DFT results

At the r²SCAN level, BeCdSi₂As₄ (No. 82) (uniaxial strain ε = -2.25% along [001]) shows an energy relative to the unstrained cell of 2.747 meV/atom and a uniaxial stress, positive in tension of -1.786 GPa. According to PBEsol, zinc-blende GaN (F-43m) (-1.6% biaxial strain in the (001) plane) has an energy relative to the unstrained cell of 4.952 meV/atom and a mean in-plane stress, positive in tension of -4.361 GPa. At the PET-OMAD-S+D3(BJ) (machine-learned potential) level, LuScTe₂BrCl (No. 25) (+3% biaxial strain in (001), no Poisson relaxation) shows an energy relative to the unstrained cell of 14.80 meV/atom and a mean in-plane stress, positive in tension of 2.583 GPa. According to PET-MAD-S 1.6+D3(BJ) (machine-learned potential), Al₃P₂As (No. 44) (under biaxial strain of +1.5% in the (100) plane) has an energy relative to the unstrained cell of 4.734 meV/atom and a mean in-plane stress, positive in tension of 2.390 GPa. According to PBEsol, orthorhombic tridymite (silicon dioxide) (No. 20) (uniaxial strain ε = +1.6% along [100]) has an energy relative to the unstrained cell of 0.631 meV/atom and a uniaxial stress, positive in tension of 0.877 GPa. At the r²SCAN level, CaSbO₂Cl (No. 11) (under biaxial strain of -2% in the (001) plane) shows an energy relative to the unstrained cell of 4.475 meV/atom and a mean in-plane stress, positive in tension of -1.905 GPa. At the mBEEF level, chalcopyrite cadmium silicon diarsenide (+2% biaxial strain in (100), no Poisson relaxation) shows an energy relative to the unstrained cell of 7.704 meV/atom and a mean in-plane stress, positive in tension of 2.741 GPa. At the EAM (force field) level, fcc copper (+1.5% biaxial strain in (110), no Poisson relaxation) shows an energy relative to the unstrained cell of 5.070 meV/atom and a mean in-plane stress, positive in tension of 4.423 GPa. At the LDA level, Zn₂GaPN₄ (No. 82) (under biaxial strain of +1% in the (001) plane) shows an energy relative to the unstrained cell of 1.729 meV/atom and a mean in-plane stress, positive in tension of 2.615 GPa. At the HSE06 level, Mg3SnS4 (P4/mmm) (+1.8% shear strain between [100] and [001]) shows an energy relative to the unstrained cell of 0.746 meV/atom and a shear stress of 0.676 GPa. At the vdW-DF3-opt2 level, orthorhombic cesium lead tribromide (No. 62) (uniaxial strain ε = -0.8% along [001]) shows an energy relative to the unstrained cell of 0.165 meV/atom and a uniaxial stress, positive in tension of -0.175 GPa. At the r²SCAN level, BaMg₂O₃ (No. 71) (under biaxial strain of -0.8% in the (100) plane) shows an energy relative to the unstrained cell of 1.019 meV/atom and a mean in-plane stress, positive in tension of -1.374 GPa.